Within B2GP-PLYP-D3(BJ)//ωB97X-D3(BJ), the gas-phase dissociative electron attachment e⁻ + Se(NMe2)(OH) → Se(NMe2) + OH⁻ (remark: not checked against measurements) is found to have a thermochemical threshold energy at 0 K of 0.78 eV.
wurtzite AlN with La on 16.7% of the cation sites ((0001) film at +2% biaxial strain, one quasi-random Al40La8N48 cell, uniform polarization reversal through the layered hexagonal structure) was studied in DFT (r2SCAN) (remark: the same calculation in r2SCAN+rVV10 missed its lab check; real films switch at far lower fields), where its intrinsic coercive field from the path's steepest slope (forward) equals 30.9 MV/cm and its intrinsic coercive field from the path's steepest slope (backward) equals 28.4 MV/cm.
Within r²SCAN-D4//ωB97X-D3(BJ), the dissociative (e,2e) reaction of gas-phase TiH$_{2}$F leading to neutral TiHF and the H⁺ ion (remark: not checked against measurements) is found to have a thermochemical threshold energy at 0 K of 16.25 eV.
The reaction [C2H3O2]* + Hf(NMe2)4 → NMe2* + [C2H3O2]Hf(NMe2)3 (Hf(NMe2)4 = tetrakis(dimethylamido)hafnium) at a full inhibitor layer of acetic acid (bound by AcOH + OH* → C2H3O2* + H2O; 0.7 per nm²) on methylated amorphous SiO$_{2}$ with 2.8 Si-CH$_{3}$/nm² and 1.4 OH/nm² (model of SiOCH) (lateral cell area: 1.45 nm²) was studied in HSE06-D3(BJ)//r²SCAN+rVV10 (remark: not checked against measurements; a higher saddle may lie on the way; an unconfirmed saddle; one patch of a glass that a learned potential made; the slab may have a lower form), where its transition-state energy (relative to the separated reactants) equals 0.33 eV and its activation barrier (from the adsorbed state) equals 1.26 eV.
an extra Al atom in amorphous Ta36Si14N50 (relaxed from the largest voids, mean over sites) was studied in RPBE on r²SCAN geometries (remark: not checked against measurements; a learned potential made the glass; the glass settled further at some sites), where its solution energy (against bulk Al) equals -0.29 eV.
Within PBEsol on rescaled r²SCAN geometries, Al [Fm$\bar{3}$m] (remark: not checked against measurements) is found to have a bulk ballistic conductance per area at 300 K (along [111]) of 1.48 ×10¹⁵ S/m².
SiCl$_{2}$F$_{2}$* → SiClF$_{2}$* + Cl* on the Si-terminated tetragonal WSi$_{2}$(112) surface was studied in harmonic transition-state theory on RPBE//rev-vdW-DF2 (remark: the saddle is mainly another motion than the bond's breaking), where its log10 of the backward rate constant in s⁻¹ (300 °C, per site at unit coverages) equals -4.9 and its log10 of the reaction probability per collision from the gas (300 °C) equals -11.7.
gaseous SiBr3I (name: tribromoiodosilane) was studied in CCSD(T)//ωB97X-D3(BJ), where its vertical ionization energy equals 9.97 eV and its adiabatic ionization energy equals 9.72 eV.
Within B2GP-PLYP-D3(BJ)//ωB97X-D3(BJ), the gas-phase dissociation Mo(iPr)F5 → Mo(iPr)F4 + F (remark: not checked against measurements) is found to have a bond dissociation energy at 0 K of 3.35 eV.
A Ga atom (bonded to 4 O; 2.69 Å from the defect) at an O vacancy holding one H (charge -1; as H on metal; the missing O was bonded to 1 In, 1 Ga and 1 Zn; nearest metals Zn at 1.6 Å, In at 2.0 Å, Ga at 2.5 Å, Zn at 3.1 Å and Zn at 3.5 Å) in amorphous InGaZnO$_{4}$ quenched at 270 K/ps was studied in LAK on r²SCAN geometries (remark: such values missed their lab check; a learned potential made the glass; it may ionize in a larger cell; metals trap two of the electrons, and in HSE06 such forms are almost never as stable as charge +1; includes a lasting rearrangement of the glass), where its quadrupole coupling C_Q of ⁷¹Ga equals -15.8 MHz.
Within DFT-PBEsol, polar orthorhombic HfO$_{2}$ (space group 29) with cation-site Y at 6.25% and compensating O vacancies on 1.56% of the O sublattice ((111) layer strained biaxially by +1%, random alloy modelled by a single Hf$_{30}$Y$_{2}$O$_{63}$ SQS, no domain walls, long axis as 1 and polarization direction as 3, fluorite taken as the nonpolar reference) (remark: not checked against measurements) is found to have a piezoelectric constant d33,f of a clamped film (along its normal) of -0.94 pm/V.
Within PBEsol ΔSCF on r²SCAN geometries, an oxygen–silicon defect pair (O$_\text{i}$–Si$_\text{Ge}$) in Ge (at the measured lattice, charge 0, atom: Ge with 1 O at 1.79 Å and 3 Ge at 2.42 Å, 1.8 Å from the defect) (remark: such values missed their lab check; one k-point can split like atoms by about 0.3 eV; it made Ge-O's shifts about four times too small) is found to have a core-level Ge 2p binding-energy shift (relative to the perfect crystal) of 0.32 eV.